Computed values

C5H7N3O3 [P21/c], at p = 6 GPa by HSE06+D3(BJ) => calculated smallest direct gap 3.019 eV
ULi2O4 [Cmmm] by hybrid DFT (HSE06) => calculated smallest direct gap 4.038 eV
CdPb5SeTe5 [P3m1], (0001) plane strained biaxially by -1.6% by hybrid DFT (HSE06) => calculated smallest direct gap 1.144 eV, hole mass (harmonic mean over directions) 0.184 m_e, energy relative to the unstrained cell 3.648 meV/atom, mean in-plane stress, positive in tension -1.087 GPa
Zr2Lu2S7 [Fd-3m], constrained to the La2Zr2S7 lattice by DFT (r2SCAN) => calculated smallest direct gap 1.064 eV